{"compound": "reaction Al(EtCp)(CH3)* → Al(CH3)* + (EtCp)* on Al/Co-terminated CoAl(110)", "method": "RPBE//rev-vdW-DF2", "remark": "this method puts whole depositions too far uphill", "reaction energy with each species adsorbed separately [eV]": -0.37}